MoO2Br2 on Mo3Si(110) with Si termination and an I precoverage of 5.9 per nm² (1.35 nm² cell) was studied in optB88-vdW//rev-vdW-DF2 (remark: the same calculation in rev-vdW-DF2 missed its lab check on clean surfaces; the layer rearranges into a higher form than its reference, and a lower one may exist), where its adsorption energy (negative values indicate binding) equals -0.65 eV.